Calculated properties

| Compound | Case | Theory | Remark | Result |
|---|---|---|---|---|
| pristine Cu(100) | surface Cu atom (bonded to 8 Cu, and to F of the adsorbate; 0.1 Å above the adsorbate-free surface's top heavy atom; one of 6 alike) beside reacted SF6 (split into F3S (with no bond to the surface) and 3 × F (on Cu)), adsorption density 0.99 nm⁻² | r²SCAN ΔSCF on r²SCAN+rVV10 geometries | its lab check passed, but had no case like this; other products may be lower | BE(Cu 2p3/2) relative to the Fermi edge with single-line experimental calibration 932.21 eV; ΔBE(Cu 2p3/2) vs. the substrate peak -0.59 eV; Cu 2p3/2 CLS in the initial-state approximation, relative to the substrate peak -0.75 eV; core-hole screening contribution to the Cu 2p3/2 BE shift relative to the substrate signal 0.16 eV |
| bare Cu2O(111) | surface Cu atom (bonded to O, and to N of the adsorbate; 0.4 Å below the adsorbate-free surface's top heavy atom) beside reacted SiH3(NiPr2) (split into C6H16NSi (on Cu and O) and H (on Cu)), coverage 0.81 per nm² | PBEsol ΔSCF on r²SCAN+rVV10 geometries | its lab check passed, but had no case like this; another termination may be more stable; the surface is metastable, as it has a lower form; includes a rearrangement of the slab; its calibration, in a metal, may not carry over; other products may be lower; less sure for a transition metal in a compound | Cu 2p3/2 core ionization energy (relative to the vacuum level of the surface with no adsorbate, calibrated using one experimental peak) 937.87 eV |